According to optB88-vdW//r2SCAN+rVV10, an inhibitor layer of pyridine (bound by pyridine → C5H4N* + ½ H2) on bare Cu(111) (1.48 nm² cell) (remark: r2SCAN+rVV10 missed its lab check on layers' densities and losses; the full layer is unfavourable at 200 °C and 100 Pa) has a ΔE_rxn per added molecule, 4 → 4.7 nm⁻² of 0.12 eV and a ΔE_rxn per added molecule, 4.7 → 5.4 nm⁻² of 1.03 eV.

According to optB88-vdW//r2SCAN+rVV10, an inhibitor layer of aniline (bound by aniline → C6H6N* + H*, opening a bond of the surface) on SiO₂ (amorphous, dried, strained exposed Si, 1.4 free OH/nm²) (surface cell area 1.45 nm²) (remark: r2SCAN+rVV10 missed its lab check on layers' densities and losses; one patch of a glass that a learned potential made; sensitive to the site; the slab has a lower form) has a ΔE_rxn per added molecule, 0 → 0.7 nm⁻² of -2.59 eV.

At the BEEF-vdW on rev-vdW-DF2 geometries level, an ordered monolayer of the carboxylic acid C3H6O2 (R-COOH → RCOO* + ½ H2, R = ethyl) on unfunctionalized TiN(100) (remark: not checked against measurements; a small difference, which magnifies errors) shows a ΔE per added molecule (3.20 → 3.74 molecules/nm², ΔE < 0 favorable) of -2.2 eV and a ΔE per added molecule (3.74 → 4.48 molecules/nm², ΔE < 0 favorable) of -2.2 eV.

According to ωB97M-V//r2SCAN+rVV10, an inhibitor layer of 1,2-ethanedithiol (bound by ethanedithiol + OH* → C2H5S2* + H2O) on amorphous Al2O3 with 7.2 OH per nm² (1.11 nm² cell) (remark: r2SCAN+rVV10 missed its lab check on layers' densities and losses; one patch of a glass that a learned potential made; the full layer is unfavourable at 200 °C and 100 Pa; the slab has a lower form) has a ΔE_rxn per added molecule, 1.8 → 2.7 nm⁻² of 0.19 eV and a ΔE_rxn per added molecule, 2.7 → 3.6 nm⁻² of 0.56 eV.